Calculated properties

At the rev-vdW-DF2 level, solid Tl(C12H28NP2S2) (C12H28NP2S2 has SMILES CC(C)P(=S)(N=P([S-])(C(C)C)C(C)C)C(C)C) (molecular crystal, space group P-1, 2 formula units per primitive cell) (remark: the crystal's vibrations may need more k-points) shows a lowest non-acoustic phonon frequency at the Gamma point of 25 cm-1. According to rev-vdW-DF2, crystalline W(tBuC5H4)2H2 (hypothetical molecular crystal, P-1, primitive cell containing 2 f.u., structure prototype: the Mo analog) has a lowest non-acoustic phonon frequency at the Gamma point of 27 cm-1. According to rev-vdW-DF2, solid C16H41N3Si3 (SMILES CC(C)N=C(N(C(C)C)[Si](C)(C)C)N([Si](C)(C)C)[Si](C)(C)C) (molecular crystal, space group P-1, 2 formula units per primitive cell) has a lowest non-acoustic phonon frequency at the Gamma point of 24 cm-1.